Simulation summary

compound & symmetry & method & electronic density of states at the Fermi level N(E$_{F}$) [per eV per atom] \\
\hline
Ni1 Pt1 Zn1 & C2/m & DFT-r2SCAN & 0.52 \\